Calculated properties

[r2SCAN+rVV10] ordered GaSe0.5S0.5(0001) surface in P-3m1, outermost layer S, subsurface Ga: specific surface energy = 0.13 J m⁻²
[r2SCAN+rVV10 with HSE06 band edges] K4BeP2 in R-3m, interstitial Be, in the growth that favours it most: defect formation energy at the valence band maximum (q = +2) = -0.01 eV, defect formation energy at the valence band maximum (q = 0) = 2.62 eV